When the (100) surface of NaCa3Bi2H (space group Immm) (6.9 Å film) is calculated with PBEsol, the calculated band gap is 0.00 eV.